H9LiMg2Ni3 (space group P-3m1, No. 164) by LAK (remark: doubtful: it includes the strain energy of another functional's geometry) -> enthalpy of mixing ΔH_mix from the Pm-3m end members LiNiH3 and MgNiH3 -19.81 meV per atom